{"formula": "Pd8Si3Ge", "sg": "I4mm", "xc": "GGA-PBEsol", "volume per atom [Å³ per atom]": 14.5}
{"formula": "LiIrBiAsO6", "sg": "R3", "xc": "GGA-PBEsol", "Voigt–Reuss–Hill shear modulus [GPa]": 44.70, "E_VRH [GPa]": 115.8, "elastic constant C11 [GPa]": 240.6, "elastic constant C12 [GPa]": 117.4, "elastic constant C13 [GPa]": 57.08, "elastic constant C33 [GPa]": 77.89}
{"formula": "Zr2Rh6B", "sg": "Fm-3m", "xc": "DFT-LDA", "volume per atom [Å³ per atom]": 13.8}
{"formula": "MgCd2Zn2Se5", "sg": "I-4m2", "case": "at the lattice parameters of MgHg2Zn2Se5", "xc": "GGA-PBEsol", "lowest zone-center optical phonon frequency (negative if imaginary) [cm-1]": 35.92}
{"formula": "InCoF6", "sg": "R-3", "xc": "PBEsol+DMFT", "largest long-lived d-shell local moment in the paramagnetic state [μB]": 3.815, "largest instantaneous d-shell magnetic moment [μB]": 3.837}
{"formula": "In2GaAsSb2", "sg": "P-4m2", "xc": "GGA-PBEsol", "volume per atom [Å³ per atom]": 30.4}
{"formula": "Rb2Li2CaZnSe4", "sg": "C222", "xc": "MACE-MPA-0+D3(BJ) (machine-learned potential)", "K0 [GPa]": 23}
{"formula": "InBiO4", "sg": "Cmmm", "xc": "DFT-LDA", "volume per atom [Å³ per atom]": 13.1}